[r2SCAN, harmonic] Hg₃BeS₄ [#121], element: Hg: root-mean-square displacement of Hg along one axis at 298 K by r2SCAN = 0.167 Å